Simulation summary

regular Si atom (as a self-trapping site) near the interface of SiO2 on the polar faces of 4H-SiC (model 3), 2.6 Å into the amorphous SiO2 from interface 1, the Si face, (0001), of 4H-SiC against SiO2, at a site bonded to 4 O
functional: DFT-r2SCAN
remark: one site in one model; shallow levels aren't counted
charge state of lowest formation energy for E$_{F}$ from E$_{v}$ to E$_{c}$ of 4H-SiC: 0.00 e